Crystal, Symmetry, System, Theory, Remark, Highest-frequency Γ mode without LO–TO splitting [cm^-1]
In3Cu2Ti3, P-62m, -, SevenNet-l3i5 (machine-learned potential), without LO-TO splitting, 201
Zr3NbFe2, P4/mmm, -, SevenNet-0 (machine-learned potential), without LO-TO splitting, 202
CuCaPH, P63mc, -, MACE-MPA-0 (machine-learned potential), without LO-TO splitting, 1276
RuRb4O4, C2/m, -, MACE-MPA-0 (machine-learned potential), without LO-TO splitting, 599
CrLaH6, R-3m, -, HSE06, not the ground state; without LO-TO splitting, 1727
Mo2Cr4NbTa, P-4m2, -, PET-OMat-S (machine-learned potential), without LO-TO splitting, 275
PtAlMn2, P4/mmm, -, HSE06, not the ground state; without LO-TO splitting, 304
ZnAg2SiS2Se2, C2, -, PET-MAD-S 1.6 (machine-learned potential), without LO-TO splitting, 478
tantalum dioxide (TaO2), I41/a, applied [110]–[001] shear of +4.5%, MACE-MPA-0 (machine-learned potential), without LO-TO splitting, 671
Pt7Li3, C2/m, -, PET-OMat-S (machine-learned potential), without LO-TO splitting, 396
CoLiNa2H6, P-3m1, -, MACE-MPA-0 (machine-learned potential), without LO-TO splitting, 1782
GaIn4As4P, R3m, -, PET-OMAD-S (machine-learned potential), without LO-TO splitting, 313